{"compound": "Mn diffusion along the Σ5 (210)[001] symmetric tilt grain boundary in fcc Rh", "method": "r²SCAN", "remark": "this method missed its lab check", "ΔE_sub of Mn relative to the most stable Mn state there [eV]": 0.00, "relative energy of the substitutional Mn–vacancy pair on Rh sites, referenced to the most stable Mn state there [eV]": 0.86, "energy of the Mn interstitial/interstitialcy relative to the lowest-energy Mn configuration there [eV]": 0.83}